Crystal & Symmetry & System & Method & Remark & Result \\
\hline
ZrNI & R-3m & -1.5% biaxial strain in the (0001) plane, other dimensions held & rev-vdW-DF2 & - & hole mass (harmonic mean over directions) 0.570 m_e; energy relative to the unstrained cell 6.766 meV/atom; mean in-plane stress, positive in tension -3.533 GPa \\
As$_{2}$Se$_{5}$ & Fdd2, #43 & - & MS2 & - & hole mass (harmonic mean over directions) 1.048 m_e \\
Na2Zn2CSe & P4mm & - & DFT (PBEsol) & - & hole mass (harmonic mean over directions) 0.747 m_e; shear modulus (Hill average) 21.14 GPa; Young's modulus (Hill average) 50.70 GPa; elastic constant C11 99.42 GPa; elastic constant C12 36.33 GPa \\
orthorhombic Ba$_{2}$SiO$_{4}$ & Pnma, #62 & at 6 GPa & DFT (PBE) & doubtful & hole mass (harmonic mean over directions) 2.366 m_e \\